DFT results

According to r2SCAN+rVV10, tBuNH2 adsorbed on bare CoSi2(111), ending in a Si-Co-Si trilayer (adsorbed as the whole molecule, 0.91 per square nanometre) has a d_min(N_ads-Si_surf) of 1.97 Å, a largest-magnitude change in C-N bond length on adsorption (signed) of 0.048 Å, a maximum change in C–C bond length upon adsorption of -0.016 Å and a largest-magnitude change in N-H bond length on adsorption (signed) of 0.010 Å.
At the r2SCAN level, a Ga atom (bonded to 4 O; 3.24 Å from the defect) at interstitial H (charge -1; as H on metal; nearest metals In at 1.7 Å, In at 3.0 Å, Ga at 3.2 Å, In at 3.3 Å and Zn at 3.6 Å) in InGaZnO4 in a low-density amorphous state at 4.75 g/cm³ (remark: such values missed their lab check; a learned potential made the glass; usually not the lowest form at this charge) shows a quadrupole interaction constant C_Q of the ⁷¹Ga nucleus of -15.0 MHz and an EFG asymmetry parameter η of 0.85.
At the r2SCAN level, an O vacancy near the interface of amorphous Al2O3 on amorphous InGa3Zn2O8 (5.2 Å into the amorphous Al2O3 from interface 1, at a site bonded to 4 Al, Fermi level at the VBM of amorphous InGa3Zn2O8, against O2 molecules) (remark: one site in one model; a lower structure may be missing; not checked against measurements) shows a defect formation energy in charge state +2 of 1.23 eV.
According to r2SCAN, Zn diffusion along the Σ5 (210)[001] symmetric tilt grain boundary in fcc Cu (remark: this method missed its lab check; may depend on the cell's width) has a Zn_Cu–V_Cu pair migration barrier along [001] of 0.52 eV and an Em(Zn_i) along [1-20], interstitial or interstitialcy of 0.91 eV.